harmonic transition-state theory on rev-vdW-DF2 gives the reaction RuO3(OH)* → RuO3* + OH* on Ru(10-11) (remark: this method missed its lab check on barriers; a bond is so stretched that an adsorbate may be little more than its pieces) a log10 of the forward rate constant in s⁻¹ (200 °C) of 9.2, a log10 of the forward rate constant in s⁻¹ (300 °C) of 10.0 and a log10 of the forward rate constant in s⁻¹ (400 °C) of 10.6.
harmonic transition-state theory on RPBE//rev-vdW-DF2 predicts that the reaction step from Al(CH3)3* and RhCl(CO)2* to Al(CH3)3Cl* and Rh(CO)2* on the Rh(111) facet (remark: only an estimate, as no saddle converged) has a log10 of the forward rate constant in s⁻¹ (200 °C, per site at unit coverages) of 1.4, a log10 of the forward rate constant in s⁻¹ (300 °C, per site at unit coverages) of 3.0 and a log10 of the forward rate constant in s⁻¹ (400 °C, per site at unit coverages) of 4.2.